Calculated properties

| Crystal | Symmetry | Method | Result |
|---|---|---|---|
| CsCl-type CdLu | - | PBEsol with the coupling to phonons | Sommerfeld coefficient γ 4.48 mJ/(mol K²) |
| CaPbBr4 | Fdd2 | optB86b-vdW | density 4.58 g/cm³ |
| Th3Ru intermetallic | I-42m | r2SCAN | magnetic moment 0.00 μB per atom |
| praseodymium platinum boride Pr2Pt8B | P-6m2 | r2SCAN+rVV10 | highest plasma frequency of any direction 4.01 eV; difference between the highest and the lowest plasma frequency 0.95 eV |